Computed values

SCAN+rVV10 predicts that a (100) slab of tetragonal Pt2AgZn2 (space group P4/mbm) (t_film = 3.7 Å) has a work function of 4.99 eV.